Task: estimate the r2SCAN ΔSCF on r2SCAN+rVV10 geometries result for a Co atom (in C10H10Co2O4; bonded to 5 C and Co) of reacted dicobalt hexacarbonyl tert-butylacetylene (split into C10H10Co2O4 (on Ir), CO (on Ir and O) and CO2 (with O from the slab, with no bond to the surface)) on Ir(111), with a quarter layer of O in fcc hollows (2×2) (coverage 0.98 per nm²) (remark: its lab check passed, but had no case like this; its calibration, in a metal, may not carry over; other products may be lower; less sure for a transition metal in a compound).
Answer: core-level Co 2p3/2 binding energy (from the Fermi level, calibrated to one measured line) 778.96 eV

Task: estimate the PBEsol ΔSCF on r2SCAN+rVV10 geometries result for a surface Co atom (bonded to 9 Co, and to Si of the adsorbate; level with the adsorbate-free surface's top heavy atom; one of 3 alike) beside reacted SiMe3Cl (split into C2H6Si (on Co), CH3 (on Co) and Cl (on Co)) on bare Co(0001) (coverage 1.19 per nm²) (remark: its lab check passed, but had no case like this; its calibration, in a metal, may not carry over; other products may be lower; about the mean of a spin-split line).
Answer: core-level Co 2p3/2 binding energy (from the Fermi level, calibrated to one measured line) 778.27 eV

Q: What does r2SCAN ΔSCF on r2SCAN+rVV10 geometries give for a surface Co atom (bonded to 7 Si, and to S of the adsorbate; 0.3 Å below the adsorbate-free surface's top heavy atom) beside intact adsorbed BuSH on CoSi₂(111) (bare, Si-Co-Si termination) (coverage 0.91 per nm²) (remark: its lab check passed, but had no case like this; its calibration, in a metal, may not carry over)?
A: The core-level Co 2p3/2 binding energy (from the Fermi level, calibrated to one measured line) is 778.39 eV.

Task: estimate the RPBE ΔSCF on r2SCAN+rVV10 geometries result for a Co atom (bonded to 5 C and Co; one of 2 alike) of gaseous dicobalt hexacarbonyl tert-butylacetylene (CCTBA) (isolated molecule) (remark: its calibration, in a metal, may not carry over; less sure for a transition metal in a compound).
Answer: core-level Co 2p3/2 binding energy (from the vacuum level, calibrated to one measured line) 786.71 eV